formula	symmetry	functional	net spin moment [μ_B/atom]
PbInCl3	Pnma	r2SCAN+rVV10	0.00
Ga8Al7BiAs16	I-42m	HSE06 hybrid DFT	0.00
TiIrSi	F-43m	r2SCAN meta-GGA	0.31
Li3ThSnAs3	R-3m	HSEsol	0.00
Cs3Sc8Zr4O8N8	Cm	r2SCAN+rVV10	0.00
Rh7AsP3	I4/mmm	GGA-PBEsol	0.00
CuNbWO6	P-421m	r2SCAN meta-GGA	0.00
Bi2Mg4O9	P-3c1	r2SCAN meta-GGA	0.00
Na2Si6O13	C2/c	r2SCAN meta-GGA	0.00
Ti3W2NiCu3	I4mm	r2SCAN meta-GGA	0.00
NaBC7	Pmm2	r2SCAN meta-GGA	0.00
Hf5Te2	I4/mmm	r2SCAN+D4	0.00